First-principles data

RbAu (Fm-3m, no. 225) by r2SCAN (remark: with spin-orbit coupling) -> energy relative to competing phases 101 meV atom⁻¹